Q: What does TPSS give for Hf2Fe2IrRhAlIn (I2_12_12_1, No. 24)?
A: The electronic DOS in a window of about ±0.4 eV centered on the Fermi energy is 0.291 states/eV per atom.

Q: What does HSEsol give for Ag_Ir in Ir4Cu (I4/m, No. 87) (6.25% Ag-doped) (remark: doubtful: the k-mesh, or the interpolation on it, may be too coarse)?
A: The electronic DOS in a window of about ±0.4 eV centered on the Fermi energy is 0.567 states/eV per atom.

Q: What does GGA-PBEsol give for LaCuGa (P31m)?
A: The electronic DOS in a window of about ±0.4 eV centered on the Fermi energy is 0.570 states/eV per atom.

Task: estimate the r²SCAN+SOC result for Au substituting for In in Mg5Zn2In (Fmmm) (1 in 4).
Answer: electronic DOS in a window of about ±0.4 eV centered on the Fermi energy 0.334 states/eV per atom

Task: estimate the HISS result for P_N (site 5 of 7) in Hf3Zr3TiN7 (I4mm, No. 107) (14.3% P-doped).
Answer: electronic DOS in a window of about ±0.4 eV centered on the Fermi energy 0.260 states/eV per atom

Q: What does rVV10 give for Ga_Ta (14-fold site) in Ta2Se (P4/nmm, No. 129) (substituted fraction x = 1/16)?
A: The electronic DOS in a window of about ±0.4 eV centered on the Fermi energy is 0.600 states/eV per atom.

Q: What does HSE03 give for neutral antisite vanadium on the Ti sublattice in TiV3 (Fm-3m, No. 225) (cell size N_atoms = 32)?
A: The electronic DOS in a window of about ±0.4 eV centered on the Fermi energy is 1.431 states/eV per atom.

Q: What does r²SCAN give for Bi substituting for Te (next to 2 Ge, 3 In and 1 Sn) in In2SnGeTe4 (P2/m) (12.5% Bi)?
A: The electronic DOS in a window of about ±0.4 eV centered on the Fermi energy is 0.394 states/eV per atom.

Task: estimate the DFT-LDA result for Se substituting for Bi (site 3 of 3) in Y4SbBi3 (P2/c) (1 in 12) (remark: doubtful).
Answer: electronic DOS in a window of about ±0.4 eV centered on the Fermi energy 0.201 states/eV per atom

Q: What does r²SCAN give for Li_Zn (next to 1 Ge and 4 Zn) in Sr2Zn5Ge3 (Cmm2, No. 35) (substituted fraction x = 1/15)?
A: The electronic DOS in a window of about ±0.4 eV centered on the Fermi energy is 0.242 states/eV per atom.

Q: What does HSEsol give for Pd3NiGe4 (Pm, No. 6)?
A: The electronic DOS in a window of about ±0.4 eV centered on the Fermi energy is 0.236 states/eV per atom.

Q: What does HISS give for Au2CuIn2Sn (P-4m2)?
A: The electronic DOS in a window of about ±0.4 eV centered on the Fermi energy is 0.298 states/eV per atom.